{"formula": "a-In-Zn-O (cation ratio In:Zn = 1:3)", "case": "O atom (bonded to 1 In and 2 Zn; 2.71 Å from the defect) at an O vacancy (charge +2; the missing O was bonded to 2 In and 2 Zn; nearest metals In at 2.4 Å, In at 2.5 Å, Zn at 2.5 Å, Zn at 2.9 Å and Zn at 2.9 Å)", "xc": "r2SCAN", "remark": "such values missed their lab check; a learned potential made the glass", "quadrupole coupling C_Q of ¹⁷O [MHz]": 5.08, "field-gradient asymmetry η": 0.37}
{"formula": "amorphous 1:4:1 indium-gallium-zinc oxide", "case": "O atom (bonded to 1 In and 2 Ga; to 1 In, 2 Ga and 1 Zn without the defect; 3.91 Å from the defect) at an O vacancy (charge 0; the missing O was bonded to 2 Ga and 1 Zn; nearest metals Ga at 1.6 Å, Zn at 1.7 Å, Ga at 2.2 Å, Ga at 2.6 Å and In at 3.3 Å)", "xc": "r2SCAN", "remark": "such values missed their lab check; a learned potential made the glass", "quadrupole coupling C_Q of ¹⁷O [MHz]": 4.87, "field-gradient asymmetry η": 0.49}
{"formula": "amorphous In-Ga-Zn oxide (In:Ga:Zn = 3:1:1)", "case": "O atom (bonded to 3 In and 1 Ga at 2.08 to 2.28 Å), defect-free, quenched sample 5", "xc": "r2SCAN", "remark": "such values missed their lab check; a learned potential made the glass", "quadrupole coupling C_Q of ¹⁷O [MHz]": 2.00, "field-gradient asymmetry η": 0.60}
{"formula": "amorphous 4:1:1 indium-gallium-zinc oxide", "case": "O atom (bonded to 3 In; 2.88 Å from the defect) at an O vacancy with one H 2.5 Å away (charge -1; as H on metal; the missing O was bonded to 4 In; the metals nearest to the vacant site are In at 1.9 Å, In at 2.0 Å, In at 2.0 Å, In at 2.4 Å and In at 3.7 Å)", "xc": "HSE06 on r2SCAN geometries", "remark": "such values missed their lab check; a learned potential made the glass; the structure isn't a minimum in HSE06; it may ionize in a larger cell; metals trap two of the electrons, and in HSE06 such forms are almost never as stable as charge +1; includes a lasting rearrangement of the glass", "quadrupole coupling C_Q of ¹⁷O [MHz]": 5.87}
{"formula": "amorphous 1:2:1 indium-gallium-zinc oxide", "case": "O atom (bonded to 3 In and 1 Zn at 1.95 to 2.33 Å), sample 6, generated by quenching, no defect introduced", "xc": "HSE06 on r2SCAN geometries", "remark": "such values missed their lab check; a learned potential made the glass", "quadrupole coupling C_Q of ¹⁷O [MHz]": 3.07}
{"formula": "amorphous In-Zn oxide (In:Zn = 1:5)", "case": "O atom (bonded to 4 Zn; 3.17 Å from the defect) at interstitial H (charge +1; as a hydroxyl; nearest metals Zn at 2.4 Å, Zn at 2.4 Å, Zn at 2.5 Å, Zn at 2.8 Å and Zn at 2.8 Å)", "xc": "LAK on r2SCAN geometries", "remark": "such values missed their lab check; a learned potential made the glass", "quadrupole coupling C_Q of ¹⁷O [MHz]": 3.67}
{"formula": "a-In-Zn-O (cation ratio In:Zn = 2:1)", "case": "O atom (bonded to 3 In and 1 Zn; 3.65 Å from the defect) (the higher in coupling of 2 such) at interstitial H (charge -1; as a hydroxyl; nearest metals Zn at 2.5 Å, In at 2.5 Å, Zn at 2.5 Å, In at 2.9 Å and Zn at 3.1 Å)", "xc": "LAK on r2SCAN geometries", "remark": "such values missed their lab check; a learned potential made the glass; it may ionize in a larger cell; metals trap two of the electrons, and in HSE06 such forms are almost never as stable as charge +1", "quadrupole coupling C_Q of ¹⁷O [MHz]": 1.92}
{"formula": "amorphous Ga-Zn oxide (Ga:Zn = 1:2)", "case": "O atom (bonded to 1 Ga and 3 Zn; 3.97 Å from the defect) at interstitial H (charge +1; as a hydroxyl; nearest metals Zn at 2.3 Å, Zn at 2.5 Å, Ga at 2.6 Å, Zn at 2.8 Å and Ga at 2.9 Å)", "xc": "r2SCAN", "remark": "such values missed their lab check; a learned potential made the glass; includes a lasting rearrangement of the glass", "quadrupole coupling C_Q of ¹⁷O [MHz]": -3.05, "field-gradient asymmetry η": 0.43}
{"formula": "a-In-Zn-O (cation ratio In:Zn = 1:1)", "case": "O atom (bonded to 3 In and 1 Zn; 2.99 Å from the defect) at an O vacancy with one H 4.1 Å away (charge -1; as H on metal; the missing O was bonded to 2 In and 2 Zn; the metals nearest to the vacant site are Zn at 1.6 Å, In at 1.8 Å, In at 2.5 Å, In at 3.1 Å and Zn at 3.3 Å)", "xc": "HSE06 on r2SCAN geometries", "remark": "such values missed their lab check; a learned potential made the glass; metals trap two of the electrons, and in HSE06 such forms are almost never as stable as charge +1", "quadrupole coupling C_Q of ¹⁷O [MHz]": -2.75}
{"formula": "a-Ga-Zn-O (cation ratio Ga:Zn = 2:1)", "case": "O atom (bonded to 2 Ga and 2 Zn at 1.83 to 2.25 Å), sample 7, generated by quenching, no defect introduced", "xc": "HSE06 on r2SCAN geometries", "remark": "such values missed their lab check; a learned potential made the glass", "quadrupole coupling C_Q of ¹⁷O [MHz]": 3.69}
{"formula": "underdense amorphous InGaZnO4 of density 4.75 g/cm³", "case": "O atom (bonded to 1 In, 1 Ga and 2 Zn; 3.11 Å from the defect) at two interstitial H from a split H2 (charge 0; as one H on metal and a hydroxyl; the metals nearest to either H are In at 1.7 Å, Zn at 2.4 Å, Zn at 2.4 Å, In at 2.8 Å and Zn at 3.4 Å)", "xc": "LAK on r2SCAN geometries", "remark": "such values missed their lab check; a learned potential made the glass; the structure isn't a minimum in HSE06", "quadrupole coupling C_Q of ¹⁷O [MHz]": -2.63}
{"formula": "amorphous 1:3:6 indium-gallium-zinc oxide", "case": "O atom (bonded to 1 In and 2 Zn; to 1 In and 3 Zn without the defect; 2.73 Å from the defect) at an O vacancy (charge +2; the missing O was bonded to 1 Ga and 3 Zn; nearest metals Zn at 2.2 Å, Ga at 2.3 Å, Zn at 2.5 Å, Zn at 2.6 Å and Ga at 3.1 Å)", "xc": "LAK on r2SCAN geometries", "remark": "such values missed their lab check; a learned potential made the glass; includes a lasting rearrangement of the glass", "quadrupole coupling C_Q of ¹⁷O [MHz]": 4.04}
{"formula": "amorphous 1:1:2 indium-gallium-zinc oxide", "case": "O atom (bonded to 1 In, 1 Ga and 2 Zn at 1.89 to 2.23 Å), sample 8, generated by quenching, no defect introduced", "xc": "r2SCAN", "remark": "such values missed their lab check; a learned potential made the glass", "quadrupole coupling C_Q of ¹⁷O [MHz]": -1.69, "field-gradient asymmetry η": 0.66}
{"formula": "a-In-Zn-O (cation ratio In:Zn = 1:2)", "case": "O atom (bonded to 2 In and 2 Zn; 3.14 Å from the defect) at interstitial H (charge -1; as H on metal; nearest metals In at 1.9 Å, In at 2.0 Å, Zn at 2.8 Å, In at 2.9 Å and Zn at 3.1 Å)", "xc": "HSE06 on r2SCAN geometries", "remark": "such values missed their lab check; a learned potential made the glass; usually not the lowest form at this charge", "quadrupole coupling C_Q of ¹⁷O [MHz]": 3.81}
{"formula": "amorphous 2:1:3 indium-gallium-zinc oxide", "case": "O atom (bonded to 2 In and 2 Zn; 3.63 Å from the defect) at interstitial H (charge +1; as a hydroxyl; nearest metals In at 2.6 Å, Ga at 2.6 Å, In at 2.7 Å, In at 3.1 Å and In at 3.2 Å)", "xc": "LAK on r2SCAN geometries", "remark": "such values missed their lab check; a learned potential made the glass; includes a lasting rearrangement of the glass; the sign means little, as η is near 1", "quadrupole coupling C_Q of ¹⁷O [MHz]": 1.70}
{"formula": "a-Ga-Zn-O (cation ratio Ga:Zn = 5:1)", "case": "O atom (neighbours Ga at 1.90 Å (which has 5 O), Ga at 1.95 Å (6 O), Zn at 1.97 Å (4 O); 2.69 Å from the defect) at interstitial H (charge -1; as H on metal; nearest metals Ga at 1.5 Å, Zn at 2.0 Å, Ga at 3.0 Å, Ga at 3.3 Å and Ga at 3.3 Å)", "xc": "r2SCAN", "remark": "such values missed their lab check; a learned potential made the glass; usually not the lowest form at this charge; includes a lasting rearrangement of the glass", "quadrupole coupling C_Q of ¹⁷O [MHz]": 6.06, "field-gradient asymmetry η": 0.28}